DFT results

[r²SCAN+rVV10] bare 4H-SiC(11-20), surface Si atom (bonded to 3 C, and to O of the adsorbate; level with the adsorbate-free surface's top heavy atom; one of 2 alike) beside reacted acetic acid (split into C2H3O2 (on C and Si) and H (on C)), coverage 0.93 per nm² (remark: other products may be lower): minimum Si–C bond length = 1.82 Å, longest Si–C bond = 1.92 Å, bond length between surface Si and adsorbate O = 1.68 Å